{"formula": "Ba2CrNbSO5", "sg": "I4mm", "xc": "OFR2", "remark": "not the ground state", "largest local spin magnetic moment μ_spin [μB]": 2.727}
{"formula": "MnAs2", "sg": "Pnnm", "xc": "N12-SX", "largest local spin magnetic moment μ_spin [μB]": 1.042}